Calculated properties

Crystal, Theory, Remark, Result
film of ErPt3 on Si(111), r2SCAN with HSE06 band edges, this method failed its lab check; 4f levels left out, φBn 0.67 eV; φBp 0.45 eV
hexagonal Ti2AlC(0001) deposited on trigonal SiO2(10-10), r2SCAN+rVV10 with HSE06 band edges, this method failed a lab check: a barrier's change between two metals on one substrate, φBn 2.41 eV; φBp 5.45 eV
Pb(100)–1L HfS2 interface, r2SCAN+rVV10 with HSE06 band edges, "this method failed a lab check: a barrier's change between two contacts, against spectra", φBn 0.259 eV; φBp 1.794 eV
Zr3Si2 on Ge(110), r2SCAN with HSE06 band edges, -, φBn 0.57 eV; φBp 0.08 eV
film of Ti3Pt on AlGaSb2(001), r2SCAN with HSE06 band edges, this method failed its lab check, φBn 0.60 eV; φBp 0.25 eV
hexagonal NiSb(10-10) deposited on rhombohedral LaAlO3(11-20), r2SCAN+rVV10 with HSE06 band edges, this method failed a lab check: a barrier's change between two metals on one substrate, φBn 1.95 eV; φBp 3.29 eV
film of ZrIr3 on Si(001), r2SCAN with HSE06 band edges, this method failed its lab check, φBn 0.50 eV; φBp 0.62 eV
film of MoSi2 on O-terminated diamond(001), r2SCAN with HSE06 band edges, this method failed its lab check, φBn 3.14 eV; φBp 2.16 eV
"film of LaSi on Si(110), with Zr segregated at the interface", r2SCAN with HSE06 band edges, this method failed its lab check, φBn 0.39 eV; φBp 0.73 eV
Sb(0001)/Li2O(111), r2SCAN+rVV10 with HSE06 band edges, -, φBn 5.38 eV
cubic ZrN(100) deposited on cubic ZnSe2(100), r2SCAN+rVV10 with HSE06 band edges, this method failed a lab check: a barrier's change between two metals on one substrate, φBn 1.66 eV; φBp 0.00 eV
CuZn(110)/MgTiO3(10−14), r2SCAN+rVV10 with HSE06 band edges, -, φBn 1.00 eV
film of Fe2B on ZnO(000-1), r2SCAN with HSE06 band edges, this method failed its lab check, φBn -0.16 eV; φBp 2.66 eV
film of Nb3Pt on 6H-SiC(0001), r2SCAN with HSE06 band edges, this method failed its lab check, φBn 0.65 eV; φBp 2.25 eV
cubic VIr3(111) deposited on hexagonal BN(0001), r2SCAN+rVV10 with HSE06 band edges, this method failed a lab check: a barrier's change between two metals on one substrate, φBn 3.56 eV; φBp 1.96 eV
I4/mmm In(101) on Cmc21 Si2N2O(010), r2SCAN+rVV10 with HSE06 band edges, this method failed a lab check: a barrier's change between two metals on one substrate, φBn 4.17 eV; φBp 2.48 eV
Ag(111)/baddeleyite-type HfO2(111), r2SCAN+rVV10 with HSE06 band edges, -, φBn 1.80 eV
film of Ti2Pd on InP(001), r2SCAN with HSE06 band edges, this method failed its lab check, φBn 0.41 eV; φBp 0.92 eV
rhombohedral Ni3S2(10-11) deposited on tetragonal Si3Ge(110) [diamond structure (100)], r2SCAN+rVV10 with HSE06 band edges, this method failed a lab check: a barrier's change between two metals on one substrate, φBn 0.71 eV; φBp 0.12 eV
film of VB on α-Ga2O3(0001), r2SCAN with HSE06 band edges, this method failed its lab check, φBn -0.04 eV; φBp 4.66 eV
tetragonal In(101) deposited on cubic SrTiO3(100), r2SCAN+rVV10 with HSE06 band edges, this method failed a lab check: a barrier's change between two metals on one substrate, φBn 0.45 eV; φBp 2.88 eV
Pm-3m VIr3(110) on R-3m SrCN2(01-12), r2SCAN+rVV10 with HSE06 band edges, this method failed a lab check: a barrier's change between two metals on one substrate, φBn 1.62 eV; φBp 2.79 eV
P63/mmc Ti3AlC2(0001) on F-43m LiAlSi(110), r2SCAN+rVV10 with HSE06 band edges, this method failed a lab check: a barrier's change between two metals on one substrate, φBn 0.07 eV; φBp 0.39 eV
P-3m1 Ti2O(01-11) on P63cm GdInO3(11-20), r2SCAN+rVV10 with HSE06 band edges, this method failed a lab check: a barrier's change between two metals on one substrate; 4f levels left out, φBn 0.08 eV; φBp 3.46 eV